compound & system & functional & remark & Si 2p binding energy shift with respect to the same atom without the defect [eV] & initial-state contribution to the Si 2p core-level shift relative to the same atom without the defect [eV] & screening part of the defect-induced Si 2p core-level shift (same atom, with vs. without the defect) [eV] \\
\hline
SiO2 on Si(001) (model 3) & Si atom (bonded to 3 O at 1.63 to 1.64 Å and 1 Si at 2.32 Å; bonded to the added O; 0.3 Å into the Si from the interface) at a regular Si-Si bond with added O (charge 0; 1.5 Å into the Si from the interface) in a stack & PBEsol ΔSCF on HSE06 geometries & atoms' shifts narrowly missed their lab check; one small model of the interface; the frozen core made Si's shifts 12% too large in test molecules & 0.92 & 0.43 & 0.49 \\